Computed values

- AgIn5S4Se4 (P-42m), Zn substituting for In (next to 2 S and 2 Se), 1 in 10: MS1 (remark: doubtful: it includes the strain energy of another functional's geometry) substitution energy E_sub 0.48 eV
- ordered Ga0.625Al0.375Sb (Cm, monoclinic), point defect Si_Al (site 2 of 3), sublattice concentration 1/6: r2SCAN+SOC (remark: doubtful: it includes the strain energy of another functional's geometry) substitution energy E_sub 1.59 eV
- Ti2W4CN5 (P3m1), Cl substituting for C, 1 in 4: r2SCAN+SOC (remark: doubtful: it includes the strain energy of another functional's geometry) substitution energy E_sub 2.02 eV
- ordered GaP0.75As0.25 (Cmc2_1, orthorhombic), point defect Si_As, sublattice concentration 1/4: MACE-MPA-0+D3(BJ) (machine-learned potential) substitution energy E_sub 1.15 eV
- MgIn2GeN4 (I-42m, tetragonal), point defect Al_Mg, sublattice concentration 1/5: r2SCAN (remark: doubtful) substitution energy E_sub 0.11 eV
- SrZn2Al5 (Immm, orthorhombic), point defect Tl_Al (7-fold site), sublattice concentration 1/20: HSE06 substitution energy E_sub 0.55 eV
- In3AlP4 (I-42m), Ga substituting for In (site 1 of 2), 1 in 12: r2SCAN substitution energy E_sub -0.19 eV
- benitoite-type BaSi4O9, point defect W_Si (4-fold site), sublattice concentration 1/8: PBEsol substitution energy E_sub 5.38 eV